Simulation summary

Within r2SCAN meta-GGA, vacancy-mediated migration of Zr in orthorhombic titanium silicide TiSi (Pnma) (on Ti's site, paired with a vacancy of Ti, axes b < c < a) (remark: not checked against measurements; activation energies built on it missed their lab check) is found to have a migration barrier (along [010]) of 3.47 eV, a upper bound on the migration barrier (in all three dimensions) of 3.99 eV and a top of the highest hop in which the guest moves (above the lowest guest-vacancy pair) of 3.18 eV.
Within r2SCAN meta-GGA, the Be_{Ga}–Si_{Ga} complex in monoclinic Ga2O3 (charge 0, at a 4-fold site of Ga, C1 symmetry, local vibrational mode: the 2nd highest of 4) (remark: its lab check passed, but had no case like this) is found to have an isotope shift of the harmonic wavenumber (³⁰Si in place of ²⁸Si at the defect's Si) of -9.8 cm-1 and an isotope shift of the harmonic wavenumber (¹⁸O in place of ¹⁶O at an O 1.65 Å from the defect's Si) of -15.1 cm-1.
Within PBEsol on r2SCAN geometries, an extra La atom in amorphous TaC (relaxed from the largest voids, mean over sites) (remark: the same calculation in r2SCAN missed its lab check; a learned potential made the glass; some hops end in hardly any well; the glass settled further at some sites; other atoms move most in some hops; some hops don't start from their lowest state; single hops understate the barrier to diffusion) is found to have a barrier of the easiest single hop of 2.21 eV.
4H-SiC(11-20) with 7.5 HF nm⁻² adsorbed on the initially clean surface (1.07 nm² cell) was studied in r2SCAN+rVV10 (remark: from a provisional projection), where its mean ICOHP of the intact back bonds to C before the modification (surface Si bonded to 1 F of the added atoms) equals -8.54 eV and its mean ICOHP of the intact back bonds to C after the modification (surface Si bonded to 1 F of the added atoms) equals -7.45 eV.
The W_{Hf}–v_{O} complex in ordered Hf0.5Zr0.5O2 (Pc) (polar orthorhombic phase, Hf and Zr in alternate (001) planes, charge +1, spin 1/2, on the O site with 2 Hf and 2 Zr at a mean 2.19 Å, about C1 symmetry, nucleus: O with 1 W at 1.94 Å, 1 Hf at 2.19 Å and 1 Zr at 2.21 Å, 1.94 Å from the atom with the most spin) was studied in r2SCAN on HSE06 geometries, where its quadrupole coupling eQVzz/h of ¹⁷O equals 2.81 MHz and its net spin on the atom (in its Voronoi cell) equals 0.050 electrons.
Within r2SCAN meta-GGA, an O atom (bonded to 1 Ga and 3 Zn; 3.65 Å from the defect) at interstitial H (charge +1; as a hydroxyl; nearest metals Zn at 2.5 Å, Zn at 2.6 Å, Zn at 2.6 Å, Zn at 2.7 Å and Zn at 2.7 Å) in amorphous Ga-Zn-O with Ga:Zn = 1:5 (remark: such values missed their lab check; a learned potential made the glass; includes a lasting rearrangement of the glass) is found to have a quadrupole coupling C_Q of ¹⁷O of 3.12 MHz and a field-gradient asymmetry η of 0.64.
Within HSE06 on r2SCAN geometries, an O atom (bonded to 2 In and 2 Zn; 3.22 Å from the defect) at an O vacancy holding one H (charge +1; as H on metal; the missing O was bonded to 4 Zn; nearest metals Zn at 1.9 Å, Zn at 2.0 Å, Zn at 2.1 Å, Zn at 2.1 Å and Zn at 3.5 Å) in amorphous In-Zn-O with In:Zn = 1:5 (remark: such values missed their lab check; a learned potential made the glass) is found to have a quadrupole coupling C_Q of ¹⁷O of 2.90 MHz.
Within r2SCAN meta-GGA, an additional C atom in a-W2C (in one cell, at the highest saddle of the easiest endless path, with nearby atoms W 1.92, W 1.92, W 2.07, W 2.13 Å away) (remark: a learned potential made the glass; no mode is imaginary here, as the unstable one also moves the host) is found to have a vibrational frequency of C in the fixed host (lowest of three modes) of 48 cm⁻¹, a vibrational frequency of C in the fixed host (middle of three modes) of 633 cm⁻¹ and a vibrational frequency of C in the fixed host (highest of three modes) of 977 cm⁻¹.
Within r2SCAN with HSE06 band edges, the point defect Rh_{Sc} in cubic Sc2O3 (Ia-3) (on the 8a site with 6 O neighbours at a mean 2.12 Å, in the growth that favours it most, with chemical potentials relative to the elements of 0 eV for Rh and -7.41 eV for Sc) (remark: not checked against measurements) is found to have a formation energy with Fermi level at valence band top (charge -3) of 14.10 eV and a formation energy with Fermi level in mid gap of 0.22 eV.
Within r2SCAN-D4/SMD//B3LYP-D4, the Ge-Si hydrolysis step in acidic wet etching of SiGe (modeled by the GeH(SiH3)2-SiH3 cluster) with aqueous H3O⁺ (3 further explicit waters, etchant at 1 mol/L, direct path with no adduct) (remark: this method missed its lab check; ωB97M-V's barriers for Ge and SiGe are far above those from measured etch rates) is found to have a Gibbs energy barrier at 25 °C (largest rise from the reactants or any minimum reached first) of 196.1 kJ/mol and a log10 of the Eyring rate per bond in s⁻¹ (25 °C, 1 mol/L of etchant) of -21.6.
Within transition-state theory on r2SCAN+rVV10, the reaction Si-H + HBr → Si-Br + H2 of one molecule with one Si-H bond in hydrogenated amorphous silicon carbide (SiC:H) with 42% H (modelled as Si40C44H60) (at one 1.48 Å bond picked as typical, with the attacked Si bonded to 1 H, 1 C and 2 Si, and the leaving H to 1 Si) (remark: not checked against measurements; the glass is a bond-switching model; other bonds change too; may be several orders of magnitude too high; the highest of 2 saddles; includes a lasting rearrangement of the glass; a higher saddle may lie on the way; no tunnelling or back reaction) is found to have a log10 of the rate per bond in s⁻¹ (in equilibrium with the gas at 1 bar, 25 °C) of -25.2.
The band of the antisymmetric N-H stretch of hydrogen-bonded NH2 bonded to Si (one mode per cell) at the reacting site after the step N-H* + HfCl4 → N-HfCl3* + HCl on a-Si3N4 surface (4.3 NH2 nm⁻², 4.3 NH nm⁻²) (1.2 nm² cell) was studied in r2SCAN+rVV10 (remark: such values missed their lab check in r2SCAN+rVV10; one small patch, and a learned potential made the glass; the product may have lower forms), where its harmonic wavenumber equals 3622 cm-1 and its harmonic wavenumber with D in place of H equals 2670 cm-1.
the gas-phase oxidative insertion of Ir(cod)(acac) into CH3OH to form IrH(CH3O)(cod)(acac) (acac: acetylacetonate, cod: 1,5-cyclooctadiene) was studied in ωB97X-D3(BJ) (remark: a species has a lower, rearranged form), where its Hirshfeld charge on the Ir in the product equals 0.35 e.
Within r2SCAN+rVV10, polar Pca2₁ Hf0.5Zr0.5O2 containing Ca on 6.25% of cation sites together with compensating O-site vacancies on 3.12% of O sites ((001) film at 0% biaxial strain, one quasi-random Hf15Zr15Ca2O62 cell, uniform polarization reversal with oxygen crossing the cation planes, through Pbcm) is found to have a mean travel of the anions relative to the cations of 0.703 Å and an effective charge of an anion over its travel of -1.99 e.
An O atom (neighbours In at 2.06 Å (which has 4 O), In at 2.21 Å (6 O), In at 2.24 Å (5 O), In at 2.25 Å (6 O); 2.52 Å from the defect) at an O vacancy (charge +2; the missing O was bonded to 3 In and 1 Zn; nearest metals Zn at 2.2 Å, In at 2.4 Å, In at 2.5 Å, In at 2.6 Å and In at 3.0 Å) in amorphous phase of In-Ga-Zn-O with 5:1:3 cation stoichiometry (1 eV broadening, energy scale calibrated to ZnO's measured peak) was studied in LAK with a full core hole on r2SCAN geometries (remark: not checked against measurements; a learned potential made the glass), where its peak cross-section of the O K-edge absorption (1st of 4 peaks) equals 0.92 Mb, its peak cross-section of the O K-edge absorption (2nd of 4 peaks) equals 0.88 Mb, its peak cross-section of the O K-edge absorption (3rd of 4 peaks) equals 0.56 Mb and its peak cross-section of the O K-edge absorption (4th of 4 peaks) equals 0.46 Mb.
The point defect Ge_{Si} in tetragonal tungsten silicide WSi2 (I4/mmm) was studied in RPBE on r2SCAN geometries (remark: not checked against measurements; may not be converged with the cell's size), where its solution energy (against bulk Ge and bulk Si) equals 0.79 eV.